Within hybrid DFT (HSE06), Cl on P's site in zinc-blende GaP (space group F-43m) (net spin 1 μB at charge +1 and 0 μB at charge 0) (remark: one charge is never the lowest (negative U); such values missed their lab check) is found to have a reorganization energy in charge state +1, from the optimized geometry of charge state 0 of 1.38 eV and a reorganization energy in charge state 0, from the optimized geometry of charge state +1 of 0.56 eV.